DFT results

formula & case & functional & remark & adsorption energy, with more negative values meaning stronger binding [eV] & change in E$_{ads}$ with respect to the pristine surface (positive = less strongly bound) [eV] \\
\hline
Co(iPr-amd)2 adsorbed on Co/Si-terminated CoSi(100) precovered with 1.9 N(CH3)2 per nm² & 1.56 nm² cell, iPr-amd: N,N'-diisopropylacetamidinate & optB88-vdW//rev-vdW-DF2 & the same calculation in rev-vdW-DF2 missed its lab check on clean surfaces; close to its periodic image, so may depend on the cell's size & -3.10 & 1.33 \\